DFT results

crystal  case  functional  remark  isotropic part of the ¹¹⁵In hyperfine tensor [MHz]  principal value of A(¹¹⁵In) with the smallest magnitude [MHz]  ¹¹⁵In hyperfine coupling tensor principal component (intermediate in magnitude) [MHz]  largest-magnitude principal value of the ¹¹⁵In hyperfine tensor [MHz]
amorphous InGaZnO4 of low density (4.75 g/cm³)  In atom (neighbours O at 2.07, 2.08, 2.12, 2.17 and 2.22 Å; nearest metal Ga at 2.84 Å; 5.06 Å from the defect) at an O vacancy (charge +1; the missing O was bonded to 1 In and 2 Ga; nearest metals In at 1.7 Å, Ga at 1.8 Å, Ga at 2.3 Å, Ga at 3.2 Å and Ga at 3.6 Å)  LAK on r²SCAN geometries  not checked against measurements; a learned potential made the glass; the isotropic part lacks core polarization; this form is never the stable one in HSE06  260  253  254  273
amorphous In-Ga-Zn oxide (In:Ga:Zn = 5:1:6)  In atom (neighbours O at 2.14, 2.15, 2.16, 2.18, 2.20 and 2.33 Å; nearest metal Zn at 3.13 Å; 5.2 Å from the defect) at an O vacancy (charge +1; the missing O was bonded to 2 In and 2 Zn; nearest metals In at 2.0 Å, Zn at 2.0 Å, In at 2.5 Å, Zn at 2.7 Å and Zn at 3.1 Å)  HSE06 on r²SCAN geometries  not checked against measurements; a learned potential made the glass; it may ionize in a larger cell; this method's Ga and In couplings were 30 to 70% too small in two measured radicals; the isotropic part lacks core polarization; this form is never the stable one in HSE06  288  281  282  301